Computed values

shorted FeCAP made of (001)-oriented Pca21 Hf0.5Zr0.5O2 and W(110) electrodes, 8 cation planes, ordered alloy film, bcc W strained in-plane to the film, monodomain with abrupt interfaces, P from cubic fluorite, top electrode's first atomic layer swapped entirely for Ti, down-polarized (away from the top interface) by PBEsol on r2SCAN+rVV10 geometries (remark: not checked against measurements) -> electric field across the film thickness (negative when opposing the polarisation) 4.7 MV/cm
wurtzite-type Al0.67Sc0.33N(0001) capacitor with Ti-terminated TiN(111) electrodes at zero bias, 8 cation planes thick, ordered alloy with zigzag chains of the rarer cation, rock-salt TiN strained to fit the film, abrupt single-domain model, with Al in place of all the outermost cations at its top interface, polarized away from the top interface by LDA on r2SCAN+rVV10 geometries (remark: not checked against measurements; the electrode is strained by up to 5.6%) -> electric field across the film thickness (negative when opposing the polarisation) 5.9 MV/cm